Simulation summary

| crystal | space group | system | theory | remark | result |
|---|---|---|---|---|---|
| Sr3NiAl3Ge2 | P-62m | Sn substituting for Al, 16.7% Sn | HISS | - | DOS near E_F (about ±0.4 eV) 0.246 states/eV per atom |
| CoPt7Ge4 | Pm | - | PBEsol | doubtful: it relaxed to a cell whose proportions differ from the given one's by over 8% | DOS near E_F (about ±0.4 eV) 0.389 states/eV per atom; alloy formation enthalpy from the Pnma parent compounds Co2Ge and Pt2Ge 36.68 meV/atom |
| ScPd | Pm-3m, cubic | Pd-site Ag, 12.5% Ag | AM05 | doubtful | DOS near E_F (about ±0.4 eV) 0.734 states/eV per atom |
| PtAgBi2O6 | R3, rhombohedral | O-site P (4-fold site), 1 in 18 | mBEEF | doubtful: the average over energy may be far from the value at the Fermi level itself, and can even change the other way | DOS near E_F (about ±0.4 eV) 0.255 states/eV per atom |
| Nb6WIr | Amm2, orthorhombic | neutral H interstitial, 32-atom cell | r2SCAN+SOC | - | DOS near E_F (about ±0.4 eV) 0.619 states/eV per atom |
| Ta4InC2As | P-6m2 | Si substituting for As, 1 in 4 | HSE12s | - | DOS near E_F (about ±0.4 eV) 0.331 states/eV per atom |
| rock-salt GaTe | Fm-3m, cubic | Ga-site Pt, 1 in 27 | r2SCAN | doubtful | DOS near E_F (about ±0.4 eV) 0.404 states/eV per atom |
| LaB2C | R-3m, rhombohedral | neutral antisite C on the B sublattice, 48-atom cell | HSE06 | - | DOS near E_F (about ±0.4 eV) 0.217 states/eV per atom |
| Mo3VSe7Te | Cm, monoclinic | Se-site I (site 3 of 5), 1 in 28 | r2SCAN+D3(BJ) | - | DOS near E_F (about ±0.4 eV) 0.373 states/eV per atom |
| Y3InO | Pm-3m, cubic | In-site Cd, 1 in 8 | PBEsol | - | DOS near E_F (about ±0.4 eV) 0.526 states/eV per atom |
| Ca8Sb5Te | I-4 | Pb substituting for Sb (site 1 of 2), 1 in 10 | LAK | doubtful: the average over energy may be far from the value at the Fermi level itself, and can even change the other way | DOS near E_F (about ±0.4 eV) 0.319 states/eV per atom |
| Y2Ir4RhB4 | Fmmm, orthorhombic | neutral Ir vacancy (site 2 of 2), 33-atom cell | PBEsol | - | DOS near E_F (about ±0.4 eV) 0.268 states/eV per atom |